- Mg₂CdCl₆ in No. 12, temperature: 300: r2SCAN+rVV10 lattice thermal conductivity along c at 300 K by the Boltzmann equation in r2SCAN 1.14 W/(m K)
- AuIn₅Te₈ in No. 111, temperature: 300: r2SCAN+rVV10 lattice thermal conductivity along c at 300 K by the Boltzmann equation in r2SCAN 0.41 W/(m K)
- Cs₂PbSi in No. 122, temperature: 300: DFT (r2SCAN) lattice thermal conductivity along c at 300 K by the Boltzmann equation in r2SCAN 0.19 W/(m K)
- La₃Sc₂Al₃O₁₂ in No. 230, temperature: 300: DFT (r2SCAN) lattice thermal conductivity along c at 300 K by the Boltzmann equation in r2SCAN 6.98 W/(m K)
- rock-salt CaO in No. 225, temperature: 300: DFT (r2SCAN) lattice thermal conductivity along c at 300 K by the Boltzmann equation in r2SCAN 28.24 W/(m K) [experiment: thermal conductivity 14 W/(m K) (ceramic, pore-free)]
- Cs₂AgIn₂GaTe₆ in No. 15, temperature: 300: DFT (r2SCAN) lattice thermal conductivity along c at 300 K by the Boltzmann equation in r2SCAN 0.22 W/(m K)
- TiTaIrPtGe₂ in No. 25, temperature: 300: DFT (r2SCAN) lattice thermal conductivity along c at 300 K by the Boltzmann equation in r2SCAN 20.08 W/(m K)
- ordered Hg₀.₂₅Zn₀.₇₅Sb₂ in No. 4, temperature: 300: r2SCAN+rVV10 lattice thermal conductivity along c at 300 K by the Boltzmann equation in r2SCAN 2.22 W/(m K)
- Li₂SiN₄S in No. 82, temperature: 300: DFT (r2SCAN) lattice thermal conductivity along c at 300 K by the Boltzmann equation in r2SCAN 40.97 W/(m K)
- ZrPtGe in No. 216, temperature: 300: DFT (r2SCAN) lattice thermal conductivity along c at 300 K by the Boltzmann equation in r2SCAN 14.34 W/(m K), rise in the lattice thermal conductivity in r2SCAN at 300 K with one isotope of each element 5.0 %
- Y₂CF₂ in No. 186, temperature: 300: DFT (r2SCAN) lattice thermal conductivity along c at 300 K by the Boltzmann equation in r2SCAN 2.07 W/(m K)
- CaAs₂O₆ in No. 162, temperature: 300: r2SCAN+rVV10 lattice thermal conductivity along c at 300 K by the Boltzmann equation in r2SCAN 8.85 W/(m K)
- YSi₃O in No. 164, temperature: 300: DFT (r2SCAN) lattice thermal conductivity along c at 300 K by the Boltzmann equation in r2SCAN 4.87 W/(m K)
- LaTaO₄ in No. 14, temperature: 300: DFT (r2SCAN) lattice thermal conductivity along c at 300 K by the Boltzmann equation in r2SCAN 2.87 W/(m K)
- HgAsP in No. 33, temperature: 300: DFT (r2SCAN) lattice thermal conductivity along c at 300 K by the Boltzmann equation in r2SCAN 1.33 W/(m K)
- Li2MgNb4O8 in P2/m, temperature: 300, grain: 20: DFT (r2SCAN) lattice thermal conductivity along c at 300 K by the Boltzmann equation in r2SCAN 5.50 W/(m K)